First-principles data

Compound & Symmetry & System & Theory & Remark & Strong-absorption edge at α = 10 × 10⁴ cm⁻¹ [eV] & Reflectance (589 nm) [%] & n(589 nm) & Imaginary refractive index (589 nm) & n(193 nm) & Imaginary refractive index (193 nm) & expt. \\
\hline
Mg₂SiO₄ (magnesium orthosilicate) & P3̄m1, no. 164 & - & SOGGA & - & 5.880 & 7.381 & 1.746 & 0.000 & 2.012 & 0.200 & Mg2SiO4 (forsterite): refractive index 1.67 (at 589 nm, single value for birefringent crystal) \\
Y₆ScGaN₈ & P2/m, no. 10 & - & GW (G0W0 from HSE06) & - & 2.139 & 29.82 & 3.346 & 0.427 & 2.577 & 1.156 & - \\
CdTiSi₂O₇ & C2, no. 5 & on the lattice of CdZrSi2O7 & v2-sregTM & - & 3.012 & 14.27 & 2.214 & 0.000 & 1.737 & 0.730 & - \\
Ba₃Ga₃Si₂SbO₁₄ & P321, no. 150 & - & DFT (PBEsol) & - & 4.437 & 10.14 & 1.935 & 0.000 & 2.352 & 0.429 & - \\
PbN3I & P21/m & - & LAK & - & 3.037 & 21.18 & 2.705 & 0.000 & 1.476 & 1.490 & - \\
Ti2SiGeO8 & I-4m2 & on the lattice of Zr2SiGeO8 & HSE06 hybrid DFT & - & 4.058 & 14.55 & 2.233 & 0.000 & 2.101 & 1.495 & - \\
GaAl4P4As & R3m & +3.6% shear strain between [0001] and [11-20] & TM & doubtful: the cell isn't fully relaxed & 3.241 & 29.27 & 3.357 & 0.008 & 1.359 & 2.854 & - \\
pyrite-type GeN₂ & Pa3̄, no. 205 & -3% uniaxial strain along [111], other dimensions held & GW (G0W0 from r²SCAN) & - & 5.455 & 17.12 & 2.412 & 0.000 & 2.973 & 0.377 & - \\
beta-silver aluminate & - & +1.5% uniaxial strain along [010] & r2SCAN meta-GGA & - & 4.085 & 11.43 & 2.014 & 0.104 & 2.076 & 0.538 & - \\
Sr2CrTaO6 & P4/mbm & - & evGW0@r²SCAN & not the ground state & 4.559 & 13.20 & 2.141 & 0.001 & 2.609 & 0.755 & - \\
SrPbGeSe₄ & Ama2, no. 40 & +3.6% shear strain between [100] and [010] & HSE06 hybrid DFT & - & 2.722 & 26.02 & 3.082 & 0.000 & 1.989 & 1.972 & - \\
Al₈N₂AsP₃Sb₂ & C2, no. 5 & on the lattice of Ga8N2AsP3Sb2 & DFT (PBEsol) & - & 1.901 & 39.55 & 4.213 & 0.838 & 1.370 & 2.480 & - \\
TiZrO₄ & C2/m, no. 12 & - & r2SCAN meta-GGA & - & 3.850 & 15.40 & 2.292 & 0.000 & 2.301 & 1.124 & TiZrO4 (Pbcn): refractive index 2.2 (film, at 500 nm) \\
MnSe & P-3m1 & +1% biaxial strain in the (0001) plane & r²SCAN+rVV10 & - & 2.490 & 25.67 & 3.048 & 0.129 & 2.309 & 1.613 & unstrained MnSe (Fm-3m): refractive index 3.12 (at 589 nm) \\
PbN₃Br & P2₁/m, no. 11 & on the lattice of PbN3Cl & HSE06 hybrid DFT & - & 3.932 & 17.26 & 2.421 & 0.000 & 2.169 & 1.773 & - \\
LaMoN₃ & Ama2, no. 40 & on the lattice of YMoN3 & evGW0@r²SCAN & - & 3.122 & 24.70 & 2.976 & 0.000 & 2.297 & 1.725 & - \\
In₂AlBP₄ & Amm2, no. 38 & - & HSE06 hybrid DFT & - & 2.705 & 29.72 & 3.380 & 0.225 & 1.985 & 3.005 & - \\
Ac2HfN2S2 & I4/mmm & - & HSE06 hybrid DFT & - & 3.713 & 21.90 & 2.759 & 0.004 & 2.762 & 1.538 & - \\
pyrochlore bismuth stannate & - & +2% uniaxial strain along [110] & TASK & - & 4.816 & 13.84 & 2.185 & 0.000 & 2.678 & 1.313 & - \\
GeTiO₃ & P4mm, no. 99 & - & r2SCAN meta-GGA & - & 3.146 & 19.53 & 2.584 & 0.000 & 2.715 & 1.432 & - \\
Cs2AlGaC4O12 & P-1 & - & mBJ & - & 7.350 & 4.714 & 1.555 & 0.000 & 1.744 & 0.001 & - \\
Li₇TaO₆ & R3, no. 146 & +1.5% shear strain between [0001] and [11-20] & HSE06 hybrid DFT & - & 6.436 & 7.822 & 1.776 & 0.000 & 2.592 & 0.122 & - \\
SrCuSeF & P4/nmm & -0.75% biaxial strain in the (001) plane & HSE06 hybrid DFT & - & 3.535 & 17.19 & 2.416 & 0.000 & 2.068 & 1.253 & - \\
La4HfZrO10 & Amm2 & - & rMS-RPBEl & - & 5.184 & 11.75 & 2.043 & 0.000 & 2.380 & 1.090 & - \\